Crystal & Symmetry & Theory & Lowest Γ-point phonon frequency excluding acoustic modes (imaginary reported as negative) [1/cm] \\
\hline
AgCuCl2 & P3m1 & SevenNet-0 (machine-learned potential) & 28.53 \\